According to LDA on r2SCAN+rVV10 geometries, polar orthorhombic Pca2₁ HfO₂ with an O vacancy at the 180° domain wall on (010) (with the tetragonal pattern reversed and the polar layers in register, which is locally Pbca, at +1% biaxial strain across the polar axis, charge +2, defect at (0.25, 0.75, 0.25) of the non-polar parent's cell, 3-fold O site, one defect per 53 Å² of wall, wall moving with oxygen crossing the cation plane) (remark: not checked against measurements; uncorrected for its images' field, which can attract the wall) has an activation energy of the single wall step that crosses the defect, taken in the easier direction of 1.010 eV, an activation energy of the single wall step that crosses the defect, taken in the harder direction of 1.111 eV, an Ea for domain-wall motion past the defect (overall, easy direction) of 1.143 eV and a maximum cumulative energy rise as the domain wall passes the defect, harder direction of 1.143 eV.
At the HSE06 on r2SCAN+rVV10 geometries level, substitutional Si_Hf defect at the (010) 180° domain wall of Pca2_1 Hf₀.₅Zr₀.₅O₂ (with the tetragonal pattern reversed and the polar layers in register, which is locally Pbca, cations ordered in planes that alternate along c, at +1% biaxial strain across the polar axis, charge 0, defect at (0, 0, 0) of the non-polar parent's cell, one defect per 53 Å² of wall, wall moving with oxygen crossing the cation plane) (remark: not checked against measurements; a lower path may be missing) shows an activation energy of the single wall step that crosses the defect, taken in the easier direction of 0.773 eV, an activation energy of the single wall step that crosses the defect, taken in the harder direction of 1.053 eV, an Ea for domain-wall motion past the defect (overall, easy direction) of 1.370 eV and a maximum cumulative energy rise as the domain wall passes the defect, harder direction of 1.370 eV.